{"compound": "Cu2 Ga1 La2", "space_group": "Immm, #71", "method": "r2SCAN meta-GGA", "formation energy [eV per atom]": -0.35}
{"compound": "Cu7 In8 S16 Tl1", "space_group": "P1, #1", "system": "spin-unpolarized", "method": "r2SCANh", "volume [Å³ per atom]": 22.0}
{"compound": "Ag5 Al5 Ba2", "space_group": "Amm2, #38", "method": "r2SCAN meta-GGA", "magnetic moment [μB per atom]": 0.00}
{"compound": "Si1 W2", "space_group": "Fddd, #70", "method": "r2SCAN meta-GGA", "shear modulus [GPa]": 162, "Young's modulus [GPa]": 412}
{"compound": "Be2 Cu1 Ga1 Te4", "space_group": "I-42m, #121", "method": "HSEsol", "formation energy [eV per atom]": -0.43}
{"compound": "Ga1 N1 V2", "space_group": "P6_3/mmc, #194", "method": "r2SCAN meta-GGA", "formation energy [eV per atom]": -0.86}
{"compound": "Heusler ScNi2Al", "method": "r2SCAN+rVV10", "magnetic moment [μB per atom]": 0.00}
{"compound": "AgGaTeS", "space_group": "Cc", "method": "an optimally tuned hybrid (PBE-based, with a spin-orbit correction)", "calculated excess of the least direct gap over the band gap, by the optimally tuned hybrid [eV]": 0.00}
{"compound": "Ge4 Ni6 Sc1(11-20) slab", "space_group": "R-3m, #166", "method": "r2SCAN meta-GGA", "surface energy [J/m²]": 1.36}
{"compound": "Mg1 Rh48 W15", "space_group": "Fmm2, #42", "method": "r2SCAN meta-GGA", "shear modulus [GPa]": 148, "Young's modulus [GPa]": 381}
{"compound": "GeSi2Se6", "space_group": "C2/c", "method": "G₀W₀@r2SCAN (with r2SCAN's spin-orbit coupling added)", "calculated least direct gap by G0W0 with spin-orbit coupling [eV]": 2.49, "calculated excess of the least direct gap over the band gap by G0W0 with spin-orbit coupling [eV]": 0.00}
{"compound": "cubic antiperovskite Mn3CuN(111) slab", "method": "r2SCAN meta-GGA", "work function [eV]": 4.64}